Simulation summary

Calculations on the P(In)–S(P) center in zinc blende InP (No. 216) (global-minimum configuration found for each charge state) with DFT (r2SCAN) yield a lowest eigenvalue of the elastic dipole tensor in charge state +1, with the Fermi level at the VBM (positive for lattice expansion) of -8.1 eV, an intermediate principal value of the force dipole tensor (elastic dipole, positive for dilation of the crystal) in the +1 charge state, EF at the valence band top of -8.1 eV and a highest elastic dipole principal value for the defect with charge +1, Fermi level at the top of the valence band (expansion positive) of 9.0 eV.
Calculations on the C(Al)–V(Al) center in alpha-Al2O3 (global-minimum configuration found for each charge state) with DD-r2SCAN (remark: not checked against measurements) yield a lowest eigenvalue of the elastic dipole tensor in charge state -2, with the Fermi level at the VBM (positive for lattice expansion) of 8.5 eV, an intermediate principal value of the force dipole tensor (elastic dipole, positive for dilation of the crystal) in the -2 charge state, EF at the valence band top of 10.7 eV and a highest elastic dipole principal value for the defect with charge -2, Fermi level at the top of the valence band (expansion positive) of 10.7 eV.
Calculations on Mg on Ga's site next to Mn on Ga's site in wurtzite GaN (P63mc) (in its lowest form at each charge) with DFT (r2SCAN) (remark: not checked against measurements) yield a lowest eigenvalue of the elastic dipole tensor in charge state -1, with the Fermi level at the VBM (positive for lattice expansion) of 1.7 eV, an intermediate principal value of the force dipole tensor (elastic dipole, positive for dilation of the crystal) in the -1 charge state, EF at the valence band top of 6.6 eV and a highest elastic dipole principal value for the defect with charge -1, Fermi level at the top of the valence band (expansion positive) of 6.9 eV.
Calculations on the Sn(C)–H(i) center in cubic diamond (C) (global-minimum configuration found for each charge state) with DD-r2SCAN (remark: the pair may not be bound) yield a P_min (q = 0), lowest principal value of the elastic dipole tensor Pij (P > 0 for expansion) of 48.4 eV, a median of the three elastic dipole tensor eigenvalues for the defect with charge 0 (positive when the crystal tends to expand) of 56.9 eV and a highest principal component of the elastic dipole tensor, P_max (charge state 0, positive for expansion of the host) of 83.4 eV.
With DFT (r2SCAN), we obtain for the B(Si)–Sn(Si) center in alpha-quartz SiO2 (No. 154) (global-minimum configuration found for each charge state) (remark: the supercell may bias an open shell's anisotropy; not checked against measurements) a P_min (q = 0), lowest principal value of the elastic dipole tensor Pij (P > 0 for expansion) of -4.1 eV, a median of the three elastic dipole tensor eigenvalues for the defect with charge 0 (positive when the crystal tends to expand) of 1.5 eV and a highest principal component of the elastic dipole tensor, P_max (charge state 0, positive for expansion of the host) of 3.1 eV.
Calculations on the Sc(Hf)–Sc(Hf) center in orthorhombic HfO2 (No. 29) (global-minimum configuration found for each charge state) with hybrid DFT (HSE06) (remark: not checked against measurements) yield a P_min (q = 0), lowest principal value of the elastic dipole tensor Pij (P > 0 for expansion) of -1.7 eV, a median of the three elastic dipole tensor eigenvalues for the defect with charge 0 (positive when the crystal tends to expand) of 6.8 eV and a highest principal component of the elastic dipole tensor, P_max (charge state 0, positive for expansion of the host) of 10.6 eV.
Calculations on the point defect Sb(i) in α-quartz GeO2 (most stable configuration on the diffusion path) with DFT (PBEsol) (remark: a rival form or path lies close; not checked against measurements) yield a lowest eigenvalue of the elastic dipole tensor in charge state +3, with the Fermi level at the VBM (positive for lattice expansion) of 0.5 eV, an intermediate principal value of the force dipole tensor (elastic dipole, positive for dilation of the crystal) in the +3 charge state, EF at the valence band top of 4.1 eV and a highest elastic dipole principal value for the defect with charge +3, Fermi level at the top of the valence band (expansion positive) of 11.0 eV.
With hybrid DFT (HSE06), we obtain for the point defect B(i) in zinc blende CdTe (most stable configuration on the diffusion path) (remark: not checked against measurements) a lowest eigenvalue of the elastic dipole tensor in charge state +3, with the Fermi level at the VBM (positive for lattice expansion) of 15.9 eV, an intermediate principal value of the force dipole tensor (elastic dipole, positive for dilation of the crystal) in the +3 charge state, EF at the valence band top of 15.9 eV and a highest elastic dipole principal value for the defect with charge +3, Fermi level at the top of the valence band (expansion positive) of 17.4 eV.
With DD-r2SCAN, we obtain for S on N's site next to a vacancy of B in BN (F-43m) (in its lowest form at each charge) (remark: not checked against measurements) a lowest eigenvalue of the elastic dipole tensor in charge state -1, with the Fermi level at the VBM (positive for lattice expansion) of -4.6 eV, an intermediate principal value of the force dipole tensor (elastic dipole, positive for dilation of the crystal) in the -1 charge state, EF at the valence band top of 26.6 eV and a highest elastic dipole principal value for the defect with charge -1, Fermi level at the top of the valence band (expansion positive) of 26.6 eV.
Calculations on the Be(Si)–Ti(Si) center in 4H-SiC (global-minimum configuration found for each charge state) with hybrid DFT (HSE06) (remark: not checked against measurements) yield a lowest eigenvalue of the elastic dipole tensor in charge state -2, with the Fermi level at the VBM (positive for lattice expansion) of 4.4 eV, an intermediate principal value of the force dipole tensor (elastic dipole, positive for dilation of the crystal) in the -2 charge state, EF at the valence band top of 7.1 eV and a highest elastic dipole principal value for the defect with charge -2, Fermi level at the top of the valence band (expansion positive) of 7.3 eV.
With DD-r2SCAN, we obtain for the La(Zr)–Ta(Hf) center in HfZrO4 (No. 7) (chemically ordered alloy, most stable configuration at every charge state) (remark: the supercell may bias an open shell's anisotropy; not checked against measurements) a lowest eigenvalue of the elastic dipole tensor in charge state -1, with the Fermi level at the VBM (positive for lattice expansion) of 11.8 eV, an intermediate principal value of the force dipole tensor (elastic dipole, positive for dilation of the crystal) in the -1 charge state, EF at the valence band top of 18.3 eV and a highest elastic dipole principal value for the defect with charge -1, Fermi level at the top of the valence band (expansion positive) of 23.3 eV.
With hybrid DFT (HSE06), we obtain for the point defect Pd(Ga) in CuAu-type InGaAs2 (chemically ordered alloy, most stable configuration at every charge state) (remark: the spin is unsure; not checked against measurements) a lowest eigenvalue of the elastic dipole tensor in charge state -1, with the Fermi level at the VBM (positive for lattice expansion) of -6.3 eV, an intermediate principal value of the force dipole tensor (elastic dipole, positive for dilation of the crystal) in the -1 charge state, EF at the valence band top of 1.1 eV and a highest elastic dipole principal value for the defect with charge -1, Fermi level at the top of the valence band (expansion positive) of 1.1 eV.
Calculations on the C(N)–Sc(Al) center in w-AlN (global-minimum configuration found for each charge state) with hybrid DFT (HSE06) (remark: not checked against measurements) yield a lowest eigenvalue of the elastic dipole tensor in charge state +3, with the Fermi level at the VBM (positive for lattice expansion) of 10.2 eV, an intermediate principal value of the force dipole tensor (elastic dipole, positive for dilation of the crystal) in the +3 charge state, EF at the valence band top of 11.6 eV and a highest elastic dipole principal value for the defect with charge +3, Fermi level at the top of the valence band (expansion positive) of 35.6 eV.
With hybrid DFT (HSE06), we obtain for the point defect V(Zn) in cubic ZnTe (global-minimum configuration found for each charge state) (remark: the spin is unsure; not checked against measurements) a P_min (q = 0), lowest principal value of the elastic dipole tensor Pij (P > 0 for expansion) of -3.7 eV, a median of the three elastic dipole tensor eigenvalues for the defect with charge 0 (positive when the crystal tends to expand) of 1.3 eV and a highest principal component of the elastic dipole tensor, P_max (charge state 0, positive for expansion of the host) of 3.3 eV.
With DD-r2SCAN, we obtain for the Zn(Ga)–H(i) center in cubic GaP (global-minimum configuration found for each charge state) (remark: the pair may not be bound; not checked against measurements) a lowest eigenvalue of the elastic dipole tensor in charge state -2, with the Fermi level at the VBM (positive for lattice expansion) of 0.4 eV, an intermediate principal value of the force dipole tensor (elastic dipole, positive for dilation of the crystal) in the -2 charge state, EF at the valence band top of 2.3 eV and a highest elastic dipole principal value for the defect with charge -2, Fermi level at the top of the valence band (expansion positive) of 2.5 eV.
Calculations on the In(Ge)–S(Ge) center in Ge-I (global-minimum configuration found for each charge state) with DD-r2SCAN yield a P_min (q = 0), lowest principal value of the elastic dipole tensor Pij (P > 0 for expansion) of 2.2 eV, a median of the three elastic dipole tensor eigenvalues for the defect with charge 0 (positive when the crystal tends to expand) of 8.8 eV and a highest principal component of the elastic dipole tensor, P_max (charge state 0, positive for expansion of the host) of 8.8 eV.
Calculations on Zr on In's site next to interstitial O in bixbyite In2O3 (Ia-3) (in its lowest form at each charge) with DFT (r2SCAN) (remark: not checked against measurements) yield a lowest eigenvalue of the elastic dipole tensor in charge state +1, with the Fermi level at the VBM (positive for lattice expansion) of 5.6 eV, an intermediate principal value of the force dipole tensor (elastic dipole, positive for dilation of the crystal) in the +1 charge state, EF at the valence band top of 6.6 eV and a highest elastic dipole principal value for the defect with charge +1, Fermi level at the top of the valence band (expansion positive) of 10.9 eV.
With DFT (r2SCAN), we obtain for the Au(W)–V(W) center in α-W (most stable configuration on the diffusion path) (remark: the same calculation in PBEsol missed its lab check) a lowest eigenvalue of the elastic dipole tensor (positive for lattice expansion) of -13.1 eV, a middle principal value of the elastic dipole tensor Pij (positive = expands the crystal) of -8.3 eV and a largest eigenvalue of the defect force-dipole tensor (positive when the defect expands the lattice) of -8.3 eV.
Calculations on the N(C)–V(C) center in rock salt TaC (No. 225) (most stable configuration on the diffusion path) with DFT (PBEsol) (remark: a rival form or path lies close; not checked against measurements) yield a lowest eigenvalue of the elastic dipole tensor (positive for lattice expansion) of -5.5 eV, a middle principal value of the elastic dipole tensor Pij (positive = expands the crystal) of -5.3 eV and a largest eigenvalue of the defect force-dipole tensor (positive when the defect expands the lattice) of -5.1 eV.
Calculations on the La(Zr)–Y(Zr) center in monoclinic ZrO2 (global-minimum configuration found for each charge state) with DD-r2SCAN (remark: the pair may not be bound; not checked against measurements) yield a lowest eigenvalue of the elastic dipole tensor in charge state -2, with the Fermi level at the VBM (positive for lattice expansion) of 19.4 eV, an intermediate principal value of the force dipole tensor (elastic dipole, positive for dilation of the crystal) in the -2 charge state, EF at the valence band top of 29.4 eV and a highest elastic dipole principal value for the defect with charge -2, Fermi level at the top of the valence band (expansion positive) of 34.9 eV.
With DFT (r2SCAN), we obtain for the point defect Ge(i) in bromellite (BeO) (most stable configuration on the diffusion path) (remark: a rival form or path lies close; not checked against measurements) a P_min (q = 0), lowest principal value of the elastic dipole tensor Pij (P > 0 for expansion) of 28.3 eV, a median of the three elastic dipole tensor eigenvalues for the defect with charge 0 (positive when the crystal tends to expand) of 37.3 eV and a highest principal component of the elastic dipole tensor, P_max (charge state 0, positive for expansion of the host) of 41.6 eV.
Calculations on the B(Si)–C(N) center in sinoite (Si2N2O) (global-minimum configuration found for each charge state) with hybrid DFT (HSE06) (remark: the supercell may bias an open shell's anisotropy; not checked against measurements) yield a lowest eigenvalue of the elastic dipole tensor in charge state -1, with the Fermi level at the VBM (positive for lattice expansion) of -3.5 eV, an intermediate principal value of the force dipole tensor (elastic dipole, positive for dilation of the crystal) in the -1 charge state, EF at the valence band top of -1.8 eV and a highest elastic dipole principal value for the defect with charge -1, Fermi level at the top of the valence band (expansion positive) of 0.5 eV.
With DD-r2SCAN, we obtain for the B(Si)–N(O) center in tetragonal HfSiO4 (No. 141) (global-minimum configuration found for each charge state) (remark: the supercell may bias an open shell's anisotropy; not checked against measurements) a lowest eigenvalue of the elastic dipole tensor in charge state -1, with the Fermi level at the VBM (positive for lattice expansion) of -9.5 eV, an intermediate principal value of the force dipole tensor (elastic dipole, positive for dilation of the crystal) in the -1 charge state, EF at the valence band top of -7.4 eV and a highest elastic dipole principal value for the defect with charge -1, Fermi level at the top of the valence band (expansion positive) of -2.4 eV.
Calculations on the Zr(Y)–V(O) center in cubic Y2O3 (global-minimum configuration found for each charge state) with hybrid DFT (HSE06) (remark: the spin is unsure; not checked against measurements) yield a lowest eigenvalue of the elastic dipole tensor in charge state -1, with the Fermi level at the VBM (positive for lattice expansion) of -2.7 eV, an intermediate principal value of the force dipole tensor (elastic dipole, positive for dilation of the crystal) in the -1 charge state, EF at the valence band top of 1.1 eV and a highest elastic dipole principal value for the defect with charge -1, Fermi level at the top of the valence band (expansion positive) of 3.1 eV.